Within r2SCAN, the 13 O atoms (those within 4 Å of the defect) at an O vacancy (charge +2; the missing O was bonded to 2 In and 1 Zn; nearest metals Zn at 2.2 Å, In at 2.3 Å, In at 2.9 Å, Ga at 3.0 Å and In at 3.6 Å) in amorphous In-Ga-Zn oxide (In:Ga:Zn = 10:1:1) (remark: not checked against measurements; a learned potential made the glass; without the cell's charged background, about 0.2 eV higher per unit of positive charge) is found to have an initial-state ⟨EB(defect) − EB(no defect)⟩ for the O 1s level of the same atoms of 0.13 eV.